Simulation summary

## Mg3Au in P63/mmc, (0001) surface, 17.0 Å film
r2SCAN+rVV10 results
remark: doubtful
density of states within about 0.2 eV of the Fermi level: 0.329 states/eV per atom

## layered LiMoO2 in R-3m
LDA (VWN) results
density of states within about 0.2 eV of the Fermi level: 0.241 states/eV per atom
mean Fermi velocity: 6.640 10⁵ m/s

## niobium(IV) selenide (NbSe2) in P63/mmc
DFT (PBEsol) results
density of states within about 0.2 eV of the Fermi level: 0.915 states/eV per atom

## CdAuSb in F-43m, (110) face, thickness t = 11.8 Å
DFT-LDA results
density of states within about 0.2 eV of the Fermi level: 0.303 states/eV per atom

## SnNi2Sc2 in P4/mbm
DFT (r2SCAN) results
density of states within about 0.2 eV of the Fermi level: 0.602 states/eV per atom

## tantalum digermanide (TaGe2), (0001)-cut slab, thickness ≈ 9 Å
DFT (r2SCAN) results
density of states within about 0.2 eV of the Fermi level: 0.546 states/eV per atom

## Fe2PAsSe6 in Cm, sheet, 2 layers
optB88-vdW results
remark: doubtful
density of states within about 0.2 eV of the Fermi level: 0.685 states/eV per atom

## MoTi in Cmmm, (010) face, thickness t = 9.3 Å
DFT (PBEsol) results
density of states within about 0.2 eV of the Fermi level: 1.192 states/eV per atom

## ReMo in R-3m, (10-10) face, thickness t = 4.0 Å
DFT (PBE) results
density of states within about 0.2 eV of the Fermi level: 1.290 states/eV per atom

## niobium metal (Nb), (001) face, thickness t = 6.6 Å
rev-vdW-DF2 results
density of states within about 0.2 eV of the Fermi level: 1.861 states/eV per atom

## WC-type niobium mononitride, (11-20) face, thickness t = 4.4 Å
DFT (PBE) results
density of states within about 0.2 eV of the Fermi level: 0.900 states/eV per atom

## TiWO4 in Cmmm
vdW-DF-C09 results
density of states within about 0.2 eV of the Fermi level: 0.587 states/eV per atom